Computed values

When trigonal Mg2GeO4 (space group P-3m1, no. 164) is calculated with PET-OMat-S+D3(BJ) (machine-learned potential), the bulk modulus K is 114 GPa. In experiments on Mg2GeO4 (phase not stated), the bulk modulus is 179 GPa.